With PBEsol on r²SCAN+rVV10 geometries, we obtain for a free-standing (001) film of 6 cation layers cut from monoclinic (P21/c) ZrO2 (2×1 cell, bare, doped with 1 Sn for Zr per 54 Å² cell, dopants in the outermost cation layer) (remark: not checked against measurements) a solution energy (taking up rutile SnO2 and giving off monoclinic ZrO2) of 0.175 eV per Sn and a change in the vacuum level difference across the slab relative to the undoped slab (surface closer to the dopants minus surface farther away) of 0.26 eV.